Formula & Case & Theory & Remark & Unrelaxed trap level (0 → +1, initial-state geometry) above the valence band top of amorphous Si$_3$N$_4$ [eV] & Energy gained by relaxing the defect in charge state +1 from the geometry of charge state 0 [eV] & 1D configuration coordinate offset ΔQ, charge states +1/0 [amu^½ Å] \\
\hline
O_i point defect near the SiO$_2$-on-Si$_3$N$_4$ interface & 1.9 Å into the amorphous SiO2 from interface 1, bonded to 2 Si at charge +2, bonded to 2 Si at charge -2 & HSE06 & one site in one model; includes a wider rearrangement of the stack; the defect moves or rebonds away from this site; not converged with the cell's size; this method missed its lab check; includes rebonding & -0.28 & 1.11 & 13.0 \\